First-principles data

Crystal & Symmetry & System & Functional & Palladium heat of solution [eV] & Pd dissolution enthalpy under solute-saturated conditions [eV] & Pd solute misfit volume ΔV [Å^3] \\
\hline
orthorhombic ScTi$_4$N$_6$ & Cmcm & palladium dissolved at low concentration & r2SCAN meta-GGA & 2.15 & 2.15 & 2.2 \\
hexagonal Ru$_7$B$_3$ & P6$_3$mc & palladium dissolved at low concentration & r2SCAN meta-GGA & 0.37 & 0.50 & 1.1 \\
hexagonal Ti$_3$Si & P6$_3$/mmc & palladium dissolved at low concentration & r2SCAN meta-GGA & -1.23 & 0.14 & 2.9 \\